[r2SCAN+rVV10] LaSe(100) [Fm-3m]/TiPtSn(110) [F-43m] junction, coincidence cell 2 (remark: this method failed a lab check: work of separation): interfacial work of separation = 1.89 J/m2
[r2SCAN+rVV10] K3Sb(0001) [P6_3/mmc]/InP(110) [F-43m] junction: interfacial work of separation = 0.395 J/m2, shortest film–substrate distance = 2.91 Å, interface dipole (ID) = -2.08 eV
[r2SCAN+rVV10 with HSE06 band edges] MoSSe on Mo0.75W0.25Se2: ΔE_c (MoSSe relative to Mo0.75W0.25Se2) = 0.0908 eV
[r2SCAN+rVV10] GaP(110) [F-43m]/CdZnTe2(100) [P-4m2] [zincblende (110)] junction: interfacial work of separation = 0.491 J/m2, shortest film–substrate distance = 2.49 Å, interface dipole (ID) = 0.250 eV
[r²SCAN] Si2C2H3Cl5 (P-1): G-modulus = 2 GPa, Young's modulus E = 6 GPa
[r2SCAN+rVV10] MoP(10-11) [P-6m2]/HfSiO4(100) [I4_1/amd] junction: shortest film–substrate distance = 2.13 Å, interface dipole (ID) = -0.110 eV
[r²SCAN] Y2Si (Cmcm) (remark: the crystal is unstable): exothermicity of the reaction with Mg(s) = 0.95 eV per Mg atom
[r2SCAN+rVV10] Al(111) [Fm-3m]/Nb5Si3(101) [I4/mcm] junction: interfacial work of separation = 3.15 J/m2, shortest film–substrate distance = 2.59 Å, Φ(Al) − Φ(Nb5Si3) = 0.166 eV
[r2SCAN+rVV10] RbPrSe2(10-11) [R-3m]/GaAs(110) [F-43m] junction: interfacial work of separation = 0.243 J/m2, shortest film–substrate distance = 2.56 Å, interface dipole (ID) = -1.23 eV
[HSE06 with spin–orbit coupling] GaN/In0.25Al0.4375Ga0.3125N on GaN(10−10): ΔE_c (In0.25Al0.4375Ga0.3125N relative to GaN) = -0.180 eV, computed energy gap of GaN = 3.22 eV
[r2SCAN+rVV10] film of In(101) on NbN(001) (rock salt structure): interfacial work of separation = 1.18 J/m2, metal–substrate work of adhesion W_a (not exceeding 2σ_metal) = 1.03 J/m2, θ_c = 0 degrees, interfacial separation = 2.70 Å
[r2SCAN+rVV10] BP(110) [F-43m]/BPO4(100) [I-4] junction: interfacial work of separation = 0.505 J/m2, shortest film–substrate distance = 1.48 Å, interface dipole (ID) = -1.07 eV
[r2SCAN+rVV10] TiNiSn(100) [F-43m]/NaBr(100) [Fm-3m] junction: interfacial work of separation = 0.855 J/m2, shortest film–substrate distance = 2.62 Å, interface dipole (ID) = 1.95 eV
[r2SCAN+rVV10] rock-salt YBi (Fm-3m): magnetic moment = 0.00 Bohr magnetons per atom
[r2SCAN+rVV10] CdP2(010) [Pna2_1]/Si2CN4(100) [Aea2] junction: interfacial work of separation = 0.555 J/m2, shortest film–substrate distance = 2.21 Å, interface dipole (ID) = -0.227 eV
[r2SCAN+rVV10] NdSe(100) [Fm-3m]/TaN(100) [Fm-3m] junction: interfacial work of separation = 1.17 J/m2, shortest film–substrate distance = 2.54 Å, Φ(NdSe) − Φ(TaN) = -0.572 eV
[r2SCAN+rVV10] R-3m Y2C(0001) on Fm-3m PbF2(111): shortest film–substrate distance = 2.21 Å, interface dipole (ID) = 0.605 eV
[r2SCAN+rVV10] Bi4Te3(10-11) [R-3m]/AgBr(100) [Fm-3m] junction: interfacial work of separation = 0.393 J/m2, shortest film–substrate distance = 2.74 Å, interface dipole (ID) = -0.709 eV
[r2SCAN+rVV10] La(0001) [P6_3/mmc]/InTe(111) [Fm-3m] junction: interfacial work of separation = 1.96 J/m2, shortest film–substrate distance = 2.94 Å, Φ(La) − Φ(InTe) = -1.60 eV
[r2SCAN+rVV10] PbSe(100) [Fm-3m]/MgSb2O6(100) [P4_2/mnm] junction: interfacial work of separation = 0.675 J/m2, shortest film–substrate distance = 2.21 Å, interface dipole (ID) = -2.22 eV
[r2SCAN+rVV10 with HSE06 band edges] Pm-3m Ni3Ge(100) on Pm-3m SrTiO3(100) (remark: this method failed a lab check: a barrier's change between two metals on one substrate): n-type Schottky barrier = 0.432 eV, p-type Schottky barrier = 2.90 eV
[r2SCAN+rVV10] CoSn2(101) [I4/mcm]/V2AlC(0001) [P6_3/mmc] junction: interfacial work of separation = 3.50 J/m2, shortest film–substrate distance = 2.52 Å, Φ(CoSn2) − Φ(V2AlC) = -0.518 eV
[r2SCAN+rVV10 with HSE06 band edges] CsHgF3(100) [Pm-3m]/Ge(100) [Fd-3m]: ΔE_v (CsHgF3 relative to Ge) = -2.54 eV, ΔE_c (CsHgF3 relative to Ge) = -0.880 eV
[r²SCAN] ditantalum boride (Ta2B) (I4/mcm): magnetic moment = 0.00 Bohr magnetons per atom